Calculated properties

PBEsol ΔSCF on r²SCAN+rVV10 geometries run on uncovered (111) face of CoSi2 with a terminal silicon–cobalt–silicon trilayer, F atom (in C4F5; bonded to C; one of 5 alike) of reacted hexafluorobutadiene (split into C4F5 (on Co and Si) and F (on Si)), at a coverage of 0.91/nm² (remark: not checked against measurements; other products may be lower) finished: core-level F 1s binding-energy shift (relative to F bonded to C in gaseous C4F6, a weighted mean over 6 such atoms, after adding the adsorbate-free surface's work function) = -3.94 eV
r²SCAN ΔSCF on r²SCAN+rVV10 geometries run on clean amorphous Al2O3 surface, F atom (in F5W; bonded to W; one of 3 alike) of reacted WF6 (split into F5W (on Al and O) and F (on Al)), at a coverage of 0.90/nm² (remark: not checked against measurements; one small patch, and a learned potential made the glass; other products may be lower; less sure, as electrons probably drifted into a level that the hole pulls down) finished: E_B(F 1s) − E_B(F 1s, F bonded to W in WF6 gas) = -1.41 eV, final-state relaxation contribution to the F 1s chemical shift from fluorine bonded to tungsten in the free WF6 molecule = -1.17 eV
r²SCAN+rVV10 run on La-doped tetragonal (P42/nmc) ZrO2 with La on 6.25% of cation sites and compensating vacancies on 1.56% of O sites, epitaxially strained to the (111) plane of the polar phase at -3% biaxial strain, in its own lowest-energy orientation, single Zr30La2O63 SQS (remark: this method missed its lab check; the tetragonal cell is distorted, and is tetragonal only on average) finished: energy referenced to the polar Pca21 film = -60.6 meV per formula unit
RPBE on r²SCAN geometries run on substitutional P on the Ta site in amorphous Ta50N32O18, averaged over sites (remark: not checked against measurements; a learned potential made the glass; other atoms move most in some hops; only 2 sites gave a value; sites were chosen for an easy hop of the host's atom) finished: migration barrier into a neighboring Ta vacancy = 2.01 eV
r²SCAN with a full core hole run on amorphous In-Zn oxide (In:Zn = 1:1), O atom (neighbours In at 2.07 Å (which has 5 O), In at 2.21 Å (6 O), In at 2.26 Å (6 O), In at 2.51 Å (5 O); 2.67 Å from the defect) at an O vacancy (charge 0; the missing O was bonded to 4 In; nearest metals In at 1.4 Å, In at 2.0 Å, In at 2.4 Å, In at 2.5 Å and Zn at 3.3 Å) (remark: such values missed their lab check; a learned potential made the glass) finished: E_onset(with defect) − E_onset(without defect) for the same atom's O K-edge absorption = -0.39 eV, O K-edge absorption centroid shift relative to the same atom without the defect = -0.02 eV
ωB97M-V/SMD//B3LYP-D4 run on reaction of aqueous HF plus H3O⁺ that breaks the W–N bond in a WO2(OH)-NHWO2OH cluster representing the oxidized surface of tungsten nitride, 3 extra explicit H2O, [preassociated etchant] = 1 M, via initial coordination of the entering group to the metal (remark: this method missed its lab check; includes the metal's uptake of water; the metal may hold too few waters; forms with a further bridge, which can be much lower, were left out) finished: reactant complex (RC) electronic energy relative to infinitely separated reactants = -133.4 kJ/mol, electronic energy of TS1 (W–F bond formation and H transfer) relative to the separated reactants = -116.8 kJ/mol, electronic energy ΔE of the intact-bond intermediate with a new non-aqua ligand on the metal, measured from the isolated reactants = -176.1 kJ/mol, electronic energy of the second saddle point (W-N breaking) relative to the separated-reactant asymptote = -142.6 kJ/mol, ΔE_elec of the product complex vs. separated reactants = -237.0 kJ/mol
binary-encounter-Bethe (BEB) theory on G0W0 levels//ωB97X-D3(BJ) run on gaseous OsBr, name: osmium monobromide (remark: not checked against measurements) finished: Maxwellian-averaged ionization rate coefficient at an electron temperature of 2 eV = 9.8e-16 m³/s, Maxwellian-averaged ionization rate coefficient at an electron temperature of 3 eV = 5.8e-15 m³/s, Maxwellian-averaged ionization rate coefficient at an electron temperature of 5 eV = 2.8e-14 m³/s, Maxwellian-averaged ionization rate coefficient at an electron temperature of 10 eV = 1.1e-13 m³/s
LDA run on monolayer PbSnSeTe in the SnS structure (Sn, Te above, Pb, Se below), relaxed from a polar initial structure (remark: not checked against measurements; it has no polar well) finished: length of the armchair lattice vector = 4.362 Å, lattice constant along the zigzag direction = 4.362 Å, separation of the two outermost atomic planes = 2.98 Å, cation off-centering along the armchair direction = -0.001 Å, change in electrostatic potential from the vacuum below to the vacuum above = -0.366 V